Compound, System, Method, Remark, Result
amorphous carbon-doped silicon oxide (SiCOH) with a methyl/Si molar ratio of two thirds (represented by Si₂₇C₁₈O₄₅H₅₄), "one NO molecule, most favorable site in one cell, center to nearest glass atom 2.52 Å before insertion, shortest contact after insertion 2.68 Å for N–O, no thermal motion", r2SCAN+rVV10, the glass is a bond-switching model; the search can miss sites where the gas takes an electron or reacts; a structure isn't fully relaxed, Bader charge of the molecule -0.03 e; share of the free molecule's spin that stays on it 0.97; bond length in the molecule 1.167 Å; largest displacement of an atom of the glass 2.33 Å; strain energy of the glass 0.05 eV
"amorphous SiO2 of ordinary density, built by bond switching", "one CO molecule, at one cell's lowest site, centred 3.26 Å from the nearest atom of the undisturbed glass, closest contact C to O 3.13 Å, at rest", r2SCAN+rVV10, the glass is a bond-switching model, Bader charge of the molecule -0.01 e; bond length in the molecule 1.136 Å; largest displacement of an atom of the glass 0.03 Å; strain energy of the glass 0.00 eV